compound & case & method & remark & log10 of the rate constant of the forward reaction in s⁻¹ at 200 °C & log10 of the rate constant of the forward reaction in s⁻¹ at 300 °C & log10 of the rate constant of the forward reaction in s⁻¹ at 400 °C \\
\hline
decomposition of surface-bound N₂O to surface-bound NO and N on Mo(110) with 1.7 coadsorbed C₆H₆ per nm² & 1.75 nm² surface supercell & harmonic transition-state theory on rev-vdW-DF2 & this method missed its lab check on clean surfaces' barriers; an adsorbed state may be short-lived; it may split as it lands; the barrier may be too high, as the path starts above the reactants' lowest state; the layer rearranges into a higher form than its reference, and a lower one may exist; a lower path, on which other bonds change too, may exist & 5.4 & 6.8 & 7.8 \\